Crystal & System & Functional & Remark & Result \\
\hline
SiI4 adsorbed on Si-terminated NiSi2(111) & - & rev-vdW-DF2 & this method missed its lab check; an adsorbate has partly split & E$_{ad}$ (negative = bound) -0.94 eV; formation energy (gas-phase references: HI, SiH$_{4}$, H$_{2}$) -3.60 eV \\
AlMe3 adsorbed on Ge(100)-(2×1), with one SH and one H on each dimer, and every SH on the same side of the row & molecularly adsorbed at 0.78 per nm² & rev-vdW-DF2//r2SCAN+rVV10 & not checked against measurements; counts from the monomer, though the vapour can be largely dimers; at best metastable, as a reacted form is lower in r2SCAN+rVV10 & energy of adsorption, negative when adsorption is favorable -0.69 eV \\
H$_{2}$O$_{2}$ on H-terminated Si$_{0.5}$Ge$_{0.5}$(100)-(2×1), with one H per dimer atom & molecularly adsorbed at 0.82 per nm² & RPBE-D3//r2SCAN+rVV10 & not checked against measurements; one random arrangement of the alloy; at best metastable, as a reacted form is lower in r2SCAN+rVV10 & energy of adsorption, negative when adsorption is favorable -0.22 eV \\
hydroxylated monoclinic ZrO2(-111) (4.5 bridging OH per nm²) with adsorbed Mo(CO)6 & molecularly adsorbed at 0.75 per nm² & RPA+rSE@PBEsol//r2SCAN+rVV10 & not checked against measurements & energy of adsorption, negative when adsorption is favorable -0.71 eV \\
SiF$_{3}$N(CH$_{3}$)$_{2}$ adsorbed on the silicon-terminated (021) face of the C49 polymorph of TiSi$_{2}$ (a axis shortest, b axis longest) & - & rev-vdW-DF2 & this method missed its lab check & E$_{ad}$ (negative = bound) -0.53 eV; formation energy, gas references CH$_{4}$, NH$_{3}$, SiH$_{4}$, HF and H$_{2}$ -3.10 eV \\
Cr(CO)$_{6}$ adsorbed on silicon (100)-(2×1) with one OH and one H on every dimer, the OH groups lined up on the same side of the row & molecularly adsorbed at 0.85 per nm² & HSE06-D3//r2SCAN+rVV10 & not checked against measurements; the clean slab may have lower forms & energy of adsorption, negative when adsorption is favorable -0.59 eV \\
S adatom on clean α-Al$_{2}$O$_{3}$(0001) & 0.73/nm² coverage & HSE06-D3//r2SCAN+rVV10 & not checked against measurements & energy of adsorption, negative when adsorption is favorable -1.95 eV \\
Zr(NMe2)4 adsorbed on dried amorphous SiO2, with strained, exposed Si and 1.4 free OH per nm² & molecularly adsorbed at 0.69 per nm² & RPBE-D3//r2SCAN+rVV10 & the same calculation in r2SCAN+rVV10 missed its lab check; one small patch, and a learned potential made the glass; the surface is metastable, as it has a lower form & energy of adsorption, negative when adsorption is favorable -3.39 eV \\
hexafluoroacetylacetone (enol) adsorbed on chlorinated monoclinic HfO2(-111), with 2.3 terminal Cl and 6.9 bridging Cl per nm² & molecularly adsorbed at 0.76 per nm² & r2SCAN+rVV10 & not checked against measurements & energy of adsorption, negative when adsorption is favorable -0.58 eV \\
adsorbed BH$_{2}$OC(CF$_{3}$)(CHC(CF$_{3}$)(O)) on Cu(111) & - & rev-vdW-DF2 & this method missed its lab check; some starts fell apart, so it may be short-lived & E$_{ad}$ (negative = bound) -0.20 eV; formation energy, gas references BH$_{3}$, H$_{2}$O, CH$_{4}$, HF and H$_{2}$ 7.98 eV \\
CH$_{4}$ on Ru(10-11) & - & optB88-vdW//rev-vdW-DF2 & the same calculation in rev-vdW-DF2 missed its lab check & E$_{ad}$ (negative = bound) -0.21 eV \\
MoBr$_{3}$ surface species on a Mo$_{3}$Si(110) slab with silicon termination & - & RPBE//rev-vdW-DF2 & the same calculation in rev-vdW-DF2 missed its lab check & E$_{ad}$ (negative = bound) -2.78 eV; reaction energy of formation from solid molybdenum, gaseous HBr and gaseous H$_{2}$ -2.43 eV \\
adsorbed CF$_{3}$CHCHC(CF$_{3}$)O on Al-terminated θ-CuAl$_{2}$(001) & - & optB88-vdW//rev-vdW-DF2 & the same calculation in rev-vdW-DF2 missed its lab check & E$_{ad}$ (negative = bound) -3.53 eV; ΔE$_{form}$ (ref. H$_{2}$O(g), CH$_{4}$(g), HF(g), H$_{2}$(g)) 5.85 eV \\
AlHMe2 adsorbed on hydroxylated anatase TiO2(001), with 4.7 terminal OH per nm² & molecularly adsorbed at 0.78 per nm² & r2SCAN+rVV10 & not checked against measurements; the real surface's reconstruction is left out; counts from the monomer, though the vapour can be largely dimers; at best metastable, as a reacted form is lower in r2SCAN+rVV10 & energy of adsorption, negative when adsorption is favorable -1.63 eV \\
CHCCCH on Mo(110) & - & rev-vdW-DF2 & this method missed its lab check & E$_{ad}$ (negative = bound) -5.81 eV; formation energy ΔE$_{f}$ with respect to gaseous CH$_{4}$ and H$_{2}$ 3.05 eV \\
WF$_{6}$ on defective single-layer MoS$_{2}$ (unsupported), with 1 in 16 S sites of the top S layer vacant & molecularly adsorbed at 0.72 per nm² & rev-vdW-DF2//r2SCAN+rVV10 & not checked against measurements & energy of adsorption, negative when adsorption is favorable -0.27 eV \\
SiH$_{2}$(CH$_{3}$)$_{2}$ on Co(0001) & - & optB88-vdW//rev-vdW-DF2 & the same calculation in rev-vdW-DF2 missed its lab check; some starts fell apart, so it may be short-lived & E$_{ad}$ (negative = bound) -0.39 eV; formation energy (gas-phase references: CH$_{4}$, SiH$_{4}$, H$_{2}$) 0.07 eV \\
SiCl2F2 adsorbed on Si-terminated Mo5Si3(110) & - & rev-vdW-DF2 & this method missed its lab check & E$_{ad}$ (negative = bound) -0.34 eV; ΔE$_{form}$ (ref. HF(g), SiH$_{4}$(g), HCl(g), H$_{2}$(g)) -4.47 eV \\
AlCl3 adsorbed at the bare WC(0001) surface terminated by W atoms & molecularly adsorbed at 1.14 per nm² & vdW-DF2 & the same calculation in r2SCAN+rVV10 missed its lab check; counts from the monomer, though the vapour can be largely dimers; at best metastable, as a reacted form is lower in r2SCAN+rVV10 & energy of adsorption, negative when adsorption is favorable -1.64 eV \\
atomic Cl adsorbed on amorphous Si3N4 with 4.3 NH2 and 4.3 NH per nm² & 0.86/nm² coverage & ωB97M-V//r2SCAN+rVV10 & not checked against measurements; one small patch, and a learned potential made the glass; the surface is metastable, as it has a lower form; a bond of the surface opens & energy of adsorption, negative when adsorption is favorable -2.06 eV; E(adsorbate/surface) − E(surface) − ½E(Cl$_{2}$) -0.81 eV \\
Mo(C6H6)2 adsorbed on 4H-SiC(0001), with one OH on each top Si atom & coverage 1.02 per nm², intact & HSE06-D3//r2SCAN+rVV10 & not checked against measurements; the gap nearly closes, so it's sensitive to the cell and method; an idealized termination & energy of adsorption, negative when adsorption is favorable -0.61 eV \\
NO on the 0.5 ML threefold-O (2×1) precovered W(110) surface & molecularly adsorbed at 0.88 per nm² & r2SCAN+rVV10 & not checked against measurements & energy of adsorption, negative when adsorption is favorable -3.05 eV \\
Ru(dmbd)(CO)3 adsorbed on Al-terminated RuAl(100) & dmbd: 2,3-dimethylbutadiene & rev-vdW-DF2 & this method missed its lab check & E$_{ad}$ (negative = bound) -1.28 eV; E$_{form}$ using solid Ru and CH$_{4}$, H$_{2}$O and H$_{2}$ gases as references 9.92 eV \\
EtCpH adsorbed on Al/Ni-terminated NiAl(110) & EtCpH: 1-ethylcyclopentadiene & r2SCAN+rVV10//rev-vdW-DF2 & the same calculation in rev-vdW-DF2 missed its lab check & E$_{ad}$ (negative = bound) -0.92 eV; formation energy ΔE$_{f}$ with respect to gaseous CH$_{4}$ and H$_{2}$ 7.10 eV \\
SiH$_{4}$ adsorbed on hydroxylated hexagonal La$_{2}$O$_{3}$(0001) with 10.0 OH per nm² & molecularly adsorbed at 0.83 per nm² & RPA+rSE@PBEsol//r2SCAN+rVV10 & not checked against measurements; probably bound too strongly, as single excitations are large; one of several forms of this termination; the surface is metastable, as it has a lower form & energy of adsorption, negative when adsorption is favorable -0.29 eV \\
CH3CN adsorbed on Si-terminated CoSi2(111) & - & optB88-vdW//rev-vdW-DF2 & the same calculation in rev-vdW-DF2 missed its lab check & E$_{ad}$ (negative = bound) -1.18 eV; formation energy (gas-phase references: CH$_{4}$, NH$_{3}$, H$_{2}$) 2.12 eV \\
AlF surface species on an Al$_{3}$Ta(110) slab with aluminum termination & - & optB88-vdW//rev-vdW-DF2 & the same calculation in rev-vdW-DF2 missed its lab check & E$_{ad}$ (negative = bound) -1.19 eV; reaction energy of formation from solid aluminum, gaseous HF and gaseous H$_{2}$ -1.34 eV \\
MoOBr on Si-terminated h-MoSi$_{2}$(10-11) & - & r2SCAN+rVV10//rev-vdW-DF2 & the same calculation in rev-vdW-DF2 missed its lab check & E$_{ad}$ (negative = bound) -5.43 eV; E$_{form}$ using solid Mo and HBr, H$_{2}$O and H$_{2}$ gases as references -2.23 eV \\
acetone adsorbed on bare NiSi(010), in the setting Pnma, whose b is the shortest axis & molecularly adsorbed at 0.89 per nm² & r2SCAN+rVV10 & not checked against measurements; the thin slab distorts; the surface is metastable, as it has a lower form & energy of adsorption, negative when adsorption is favorable -2.41 eV \\